DFT results

cubic Co1 Ru7 (Fm-3m, cubic), on the lattice of CoNi7 by r2SCAN+rVV10 -> average DOS within approximately ±0.2 eV of the Fermi level 0.663 states/eV per atom, maximum site-projected spin moment 0.000 μ_B
trigonal Mg3 Se4 Te2 Zn3 (P3m1, trigonal), on the lattice of Mg3Cd3Se4Te2 by PET-OMAD-S+D3(BJ) (machine-learned potential) -> bulk modulus B_0 32 GPa